DFT results

- Ca2Ti3O8 (space group #12): DFT-r2SCAN elastic constant C46 -4.1 GPa
- Ta6Nb5W (space group Immm): DFT-r2SCAN elastic constant C11 267 GPa, elastic constant C12 156 GPa, elastic constant C13 171 GPa, elastic constant C22 281 GPa, elastic constant C23 156 GPa, elastic constant C33 266 GPa
- HfZrB4 (space group #47): DFT-r2SCAN elastic constant C11 600 GPa, elastic constant C12 123 GPa, elastic constant C13 59.2 GPa, elastic constant C22 451 GPa, elastic constant C23 123 GPa, elastic constant C33 599 GPa
- MgRhBi (space group #216): DFT-r2SCAN elastic constant C11 132 GPa, elastic constant C12 71.4 GPa, elastic constant C44 31.6 GPa
- Ba2YScO5 (space group #36): DFT-r2SCAN elastic constant C11 169 GPa, elastic constant C12 69.7 GPa, elastic constant C13 34.6 GPa, elastic constant C22 209 GPa, elastic constant C23 81.7 GPa, elastic constant C33 64.7 GPa
- K2S3 (space group Cmc21): r²SCAN+rVV10 elastic constant C44 11.4 GPa, elastic constant C55 15.7 GPa, elastic constant C66 14.7 GPa
- C8H8N2Br2 (space group #12): r²SCAN+rVV10 elastic constant C11 24.7 GPa, elastic constant C12 9.8 GPa, elastic constant C13 9.9 GPa, elastic constant C22 14.7 GPa, elastic constant C23 2.9 GPa, elastic constant C33 31.7 GPa
- C6H15ClN2S (space group P-1): r²SCAN+rVV10 elastic constant C44 1.5 GPa, elastic constant C55 7.9 GPa, elastic constant C66 6.9 GPa, elastic constant C14 1.0 GPa, elastic constant C15 -0.3 GPa, elastic constant C16 -1.6 GPa
- MgHf2 (space group #139): DFT-r2SCAN elastic constant C11 186 GPa, elastic constant C12 5.1 GPa, elastic constant C13 40.4 GPa, elastic constant C33 111 GPa, elastic constant C44 59.2 GPa, elastic constant C66 17.3 GPa
- Rb2PO3F (space group #62): DFT-r2SCAN elastic constant C11 51.6 GPa, elastic constant C12 17.5 GPa, elastic constant C13 18.5 GPa, elastic constant C22 50.0 GPa, elastic constant C23 19.2 GPa, elastic constant C33 52.9 GPa
- ZnFeIrO6 (space group P-31c): r²SCAN+U elastic constant C11 268 GPa, elastic constant C12 126 GPa, elastic constant C13 85.7 GPa, elastic constant C33 162 GPa, elastic constant C44 45.7 GPa, elastic constant C15 -9.8 GPa
- Cs4RbBr5 (space group #71): r²SCAN+rVV10 elastic constant C11 21.8 GPa, elastic constant C12 3.1 GPa, elastic constant C13 17.2 GPa, elastic constant C22 35.5 GPa, elastic constant C23 3.1 GPa, elastic constant C33 22.4 GPa
- C14H14N2NiO5S2 (space group P-1): r²SCAN+rVV10 elastic constant C44 13.0 GPa, elastic constant C55 6.4 GPa, elastic constant C66 8.0 GPa, elastic constant C14 0.8 GPa, elastic constant C15 3.8 GPa, elastic constant C16 3.7 GPa
- Ba2GaO3F (space group #129): DFT-r2SCAN elastic constant C11 157 GPa, elastic constant C12 99.1 GPa, elastic constant C13 55.0 GPa, elastic constant C33 136 GPa, elastic constant C44 34.6 GPa, elastic constant C66 88.9 GPa
- Ta2NiGe (space group #2): DFT-r2SCAN elastic constant C24 6.9 GPa, elastic constant C25 5.3 GPa, elastic constant C26 -17.2 GPa, elastic constant C34 -19.1 GPa, elastic constant C35 -12.8 GPa, elastic constant C36 3.0 GPa
- GdVO3 (space group #7): r²SCAN+U elastic constant C11 242 GPa, elastic constant C12 55.5 GPa, elastic constant C13 62.4 GPa, elastic constant C22 248 GPa, elastic constant C23 112 GPa, elastic constant C33 247 GPa